PBEsol predicts that cubic trilithium phosphide [Pm-3n] (remark: without LO-TO splitting) has a highest optical phonon frequency at Γ of 594 1/cm.
WC gives ErPtBi [F-43m] (-1% biaxial strain in the (001) plane) (remark: doubtful: the run may have ended in a false, metastable or unconverged electronic or spin state) an average DOS within approximately ±0.2 eV of the Fermi level of 6.032 states/eV per atom, a mean Fermi velocity ⟨vF⟩ of 0.376 10⁵ m/s, a spin polarization near EF of -94.47 % and a largest atomic spin magnetic moment of 2.576 Bohr magnetons.
r2SCAN+D3(BJ) predicts that monoclinic ZnN6 [P21/c] (+1% biaxial strain in the (001) plane) has a strain energy Es of 0.357 meV/atom and a half-trace of the in-plane stress tensor (compression negative) of 0.442 GPa.
r2SCAN+D3(BJ) gives In5P4As [Imm2] a formation energy from the elements of -0.36 eV atom⁻¹.
r2SCAN predicts that CsK2BiF6 [R3] has a lowest Γ-point phonon frequency excluding acoustic modes (imaginary reported as negative) of 56.60 1/cm.
r2SCAN predicts that hexagonal SrCuGa [P63/mmc] has an average DOS within approximately ±0.2 eV of the Fermi level of 0.789 states/eV per atom, an unscreened plasma energy averaged over polarisation directions of 5.650 eV, an in-plane Drude plasma frequency of 6.034 eV, a ħω_p,c of 4.790 eV, a directionally averaged resistivity–mean free path product of 10.22 10⁻¹⁶ Ω m² and a (ρλ)_ab of 9.496 10⁻¹⁶ Ω m².
HSE06 gives cubic Mg2AuAs [Fm-3m] an average volume per atom of 18.6 Å³ per atom.
HSEsol gives rhombohedral nickel metasilicate [R-3] (on the lattice of NiGeO3) a lowest Γ-point phonon frequency excluding acoustic modes (imaginary reported as negative) of 171.3 1/cm.